formula  symmetry  functional  result
Ba2HgPuS5  Cc  r2SCAN+rVV10  Pu 5f-band center vs. VBM (occupied states) -1.48 eV; S 3p orbital occupancy per atom 4.9; S 3p-band center vs. VBM (occupied states) -1.89 eV
NpO2F2  R-3m  r2SCAN+rVV10  F 2p-band center vs. VBM (occupied states) -4.02 eV
TlCs6Te4  No. 186  r2SCAN+rVV10  Te 5s-band center vs. VBM (occupied states) -10.13 eV; Te 5p orbital occupancy per atom 5.1; Te 5p-band center vs. VBM (occupied states) -1.52 eV
Rb2MgPaS4  P2/m  r2SCAN+rVV10  S 3p-band center vs. VBM (occupied states) -3.51 eV
NpRb2S2Cl2  No. 139  r2SCAN+rVV10  S 3p-band center vs. VBM (occupied states) -1.84 eV; Cl 3p orbital occupancy per atom 5.5; Cl 3p-band center vs. VBM (occupied states) -3.20 eV
K2Y2UTe6  C2/m  r2SCAN+rVV10  K 3p-band center vs. VBM (occupied states) -13.99 eV; U 5f-band center vs. VBM (occupied states) -0.63 eV
BaPdPu2S4  Cmcm  r2SCAN meta-GGA  Pu 5f-band center vs. VBM (occupied states) -0.93 eV; S 3p-band center vs. VBM (occupied states) -3.70 eV
Ba5Ge2Sb  No. 140  r2SCAN meta-GGA  Ba 5p-band center vs. VBM (occupied states) -14.28 eV; Ge 4s-band center vs. VBM (occupied states) -7.52 eV; Ge 4p-band center vs. VBM (occupied states) -1.33 eV
NpSr2K3Se6  No. 12  r2SCAN+rVV10  Se 4p-band center vs. VBM (occupied states) -1.26 eV
Fr2N2Br  No. 12  r2SCAN+rVV10  N 2p-band center vs. VBM (occupied states) -7.36 eV; Br 4p-band center vs. VBM (occupied states) -4.57 eV
NpSr2Te4  No. 55  r2SCAN+rVV10  Te 5p-band center vs. VBM (occupied states) -1.40 eV
NpLi2K2S4  No. 12  r2SCAN meta-GGA  K 3p-band center vs. VBM (occupied states) -13.51 eV; Np 5f-band center vs. VBM (occupied states) -0.72 eV
TlAgUSe3  Cmcm  r2SCAN+rVV10  U 5f-band center vs. VBM (occupied states) -0.88 eV; Se 4p-band center vs. VBM (occupied states) -2.81 eV